ordered Ba0.5Sr0.5TiO3 (space group No. 8), Vac_{Ti} (q = 0) (site 1 of 2), pure-element reservoirs, 30-atom supercell / GGA-PBEsol / defect formation energy: 14.95 eV
thallium bismuth sulfide (space group No. 166), (11-20) surface plane, d_slab = 4.1 Å / GGA-PBE (remark: doubtful: it includes the strain energy of another functional's geometry) / surface energy σ: 0.16 J/m2
Pt3Rh (space group No. 221) / revPBE (remark: doubtful: it includes the strain energy of another functional's geometry) / mixing energy relative to Rh and Pt in the Fm-3m structure: -12.22 meV/atom
TiSi2-type titanium digermanide, (100) surface plane, d_slab = 5.0 Å / PET-OMat-S (machine-learned potential) / surface energy σ: 1.39 J/m2